Computed values

Compound	Space group	Functional	Remark	Result
V3CSe	#63	r2SCAN	the magnetic order is undecided	largest local moment 0.87 μB; magnetisation μ0M 0.17 T; abs(P(EF)) 19 %; energetic preference for ferromagnetism over the lowest-lying alternative ordering -9 meV per magnetic atom
MnAl7W12O48	#1	r2SCAN	the magnetic order is undecided	largest local moment 3.22 μB; magnetisation μ0M 0.04 T; energetic preference for ferromagnetism over the lowest-lying alternative ordering 0.0 meV per magnetic atom
Sr2Ti6O13	#12	r2SCAN	-	largest local moment 0.26 μB; magnetisation μ0M 0.00 T; energetic preference for ferromagnetism over the lowest-lying alternative ordering -21 meV per magnetic atom
Sr4Ca3Co4Ge(PO4)8	#1	r2SCAN+U	-	largest local moment 2.60 μB; magnetisation μ0M 0.00 T; energetic preference for ferromagnetism over the lowest-lying alternative ordering -2 meV per magnetic atom
GdSbBr6	C2	r2SCAN+rVV10	the magnetic order is undecided	largest local moment 6.97 μB; magnetisation μ0M 0.30 T; energetic preference for ferromagnetism over the lowest-lying alternative ordering 0.0 meV per magnetic atom
Na12Co4(CO3)4(PO4)3(SO4)	Cm	r2SCAN+U	the magnetic order is undecided	largest local moment 2.61 μB; magnetisation μ0M 0.02 T; energetic preference for ferromagnetism over the lowest-lying alternative ordering -2 meV per magnetic atom
double perovskite La2NiRuO6	-	r2SCAN	-	largest local moment 1.57 μB; energetic preference for ferromagnetism over the lowest-lying alternative ordering -11 meV per magnetic atom
Al24TiB7N32	#1	r2SCAN	the magnetic order is undecided	largest local moment 0.57 μB; magnetisation μ0M 0.02 T; energetic preference for ferromagnetism over the lowest-lying alternative ordering 0.0 meV per magnetic atom